Calculated properties

| Compound | Space group | System | Method | Remark | Result |
|---|---|---|---|---|---|
| rhombohedral NaLiTiTeO6 | R3 | - | MACE-MPA-0 (machine-learned potential) | - | bulk modulus 48 GPa |
| Sc4AgCu | P4/mmm | - | DFT (r2SCAN) | - | formation energy -0.2 eV per atom |
| orthorhombic K2Au4AsPSe8 | P222 | - | PBEsol+D3 | doubtful: it includes the strain energy of another functional's geometry | formation energy -0.2 eV per atom |
| MgY3Pd2CuAl2 | Amm2 | neutral Cu-on-Pd antisite, 36-atom cell, from the pure elements | BLYP | doubtful: it includes the strain energy of another functional's geometry | formation energy 1.3 eV |